Computed values

r²SCAN gives barium manganese rhenium oxide (Ba2MnReO6) (space group R-3m) a volume of 13.9 Å³ per atom.
r²SCAN predicts that lithium nickel iron oxide (Li4NiFe3O8) (space group P2/m) has a volume of 8.8 Å³ per atom.
r2SCAN+rVV10 predicts that Pb(OH)2 (space group Fdd2) has a volume of 12.5 Å³ per atom.
r²SCAN predicts that lanthanum rhodium antimonide (LaRhSb) (space group Pnma) has a volume of 23.5 Å³ per atom.